| Compound | Space group | System | Method | Remark | Result | experiment |
|---|---|---|---|---|---|---|
| tetragonal LiHgPS$_{4}$ | I-4 | - | DFT-r2SCAN | - | single-axis rms displacement u$_{rms}$ (Li, 0 K) 0.096 Å; single-axis rms displacement u$_{rms}$ (Hg, 0 K) 0.048 Å; single-axis rms displacement u$_{rms}$ (P, 0 K) 0.049 Å; single-axis rms displacement u$_{rms}$ (S, 0 K) 0.060 Å | - |
| monoclinic Eu$_{2}$Mg(BO$_{3}$)$_{2}$ | C2/m | - | r²SCAN + spin-orbit coupling | - | orbital moment μ$_{L}$ of Eu for b-axis magnetisation -0.035 μB; Eu orbital moment for magnetization along [1 0 −3] -0.020 μB | - |
| tetragonal Si$_{3}$Ge(112) [diamond structure (110)] on cubic CuCl(110) | - | - | r²SCAN+rVV10 | - | dipole-induced energy shift at the interface 0.03 eV | - |
| monoclinic ZrO$_{2}$ | P2$_{1}$/c | vacancy–vacancy defect pair (V$_{Zr}$–V$_{O}$) | DFT-HSE06 | v_Zr can rearrange into a lower defect | binding energy of the complex (Fermi energy at the conduction band edge, positive = bound) 0.24 eV | - |
| Sr2ZnWO6 | P21/c | Nb on W's site, in the growth that favours it most | r²SCAN with HSE06 band edges | further charges may be stable; The perfect crystal gains by a distortion that a defect or a carrier set off in another calculation, so it is probably unstable at 0 K, and these numbers are for the undistorted form | E$_{f}$(q = -1, E$_{F}$ = E$_{VBM}$) 2.28 eV | - |
| α-cristobalite SiO$_{2}$ | P4$_{1}$2$_{1}$2 | at a temperature of 300 K | DFT-r2SCAN | - | κ$_{L}$ 8.0 W/mK; κ$_{lat}$ without phonon-isotope scattering 8.0 W/mK; κ$_{L}$ at 100 nm grain size 6.9 W/mK; phononic thermal diffusivity 4.7 mm²/s; heat-capacity-weighted anharmonic phonon linewidth as a percentage of frequency 2.7 | thermal conductivity 6 W/(m K) (α-cristobalite, 298 K, approximate value) |
| monoclinic Cs$_{2}$NpPu$_{2}$Se$_{6}$ | C2/m | - | r²SCAN+rVV10 shifted to the HSE06 gap | - | refractive index (589 nm, nearly ⊥ ab plane) 2.19; n (λ = 589 nm, E at 4° to a) 3.60; refractive index at 589 nm for light polarized along b 3.72 | - |
| tetragonal Cu$_{3}$AsO$_{4}$ | I-42m | - | HSE06 + spin-orbit coupling | - | intrinsic S$_{aa}$(300 K) -527 uV/K; intrinsic S$_{aa}$(600 K) -271 uV/K; intrinsic S$_{aa}$(900 K) -196 uV/K; undoped c-axis Seebeck coefficient at 300 K -588 uV/K; undoped c-axis Seebeck coefficient at 600 K -305 uV/K; undoped c-axis Seebeck coefficient at 900 K -217 uV/K | - |
| triclinic CaMn$_{2}$O$_{4}$ | P-1 | - | DFT-r2SCAN | - | Neel temperature 103 K; mean-field ordering temperature 284 K; Weiss temperature θ$_{W}$ -339 K; spin wave (SW) bandwidth W$_{SW}$ 38 meV; maximum spin-wave velocity 14 km/s; spin-wave velocity along the slowest direction 2.0 km/s | CaMn2O4 (orthorhombic, Pbcm): Néel temperature 225 K |
| trigonal MgCdTe$_{2}$ | P3m1 | - | r²SCAN+rVV10 | - | single-axis rms displacement u$_{rms}$ (Mg, 0 K) 0.064 Å; single-axis rms displacement u$_{rms}$ (Cd, 0 K) 0.049 Å; single-axis rms displacement u$_{rms}$ (Te, 0 K) 0.044 Å | - |
| rhombohedral Ta$_{2}$V$_{3}$Co | R-3m | - | r²SCAN + spin-orbit coupling | - | orbital contribution to the Ta magnetic moment with spins oriented along the a axis -0.014 μB; orbital contribution to the Co magnetic moment with spins oriented along the a axis 0.038 μB | - |
| tetragonal V$_{2}$CoGa | P4/mmm | - | r²SCAN + spin-orbit coupling | - | magnetocrystalline anisotropy constant 0.12 MJ/m³; E$_{MCA}$ 0.037 meV per magnetic atom | - |
| trigonal Ba$_{3}$YTi$_{2}$O$_{9}$ | P-3m1 | - | DFT-r2SCAN | - | spin-wave stiffness constant D 651 meV Å²; magnetic exchange stiffness (A$_{ex}$) 1.2 pJ/m | - |
| Bi2Ir2O7 | Fd-3m | neutral Ir vacancy, Ir-rich | DFT-r2SCAN | ends as Bi on Ir's site beside a vacancy of Bi | formation enthalpy 2.1 eV | - |
| tetragonal double perovskite Ba$_{2}$YTaO$_{6}$ | - | Y-site Mg (Mg$_{Y}$), in the growth regime where the defect forms most readily | r²SCAN with HSE06 band edges | - | midgap formation energy -0.43 eV | - |
| orthorhombic LaFe$_{2}$Ga | Pmma | - | r²SCAN + spin-orbit coupling | - | magnetocrystalline anisotropy constant 0.52 MJ/m³; E$_{MCA}$ 0.12 meV per magnetic atom; μ₀H_K 2.0 T; dimensionless magnetic hardness (κ) 1.23; theoretical (BH)_max 86 kJ/m³ | - |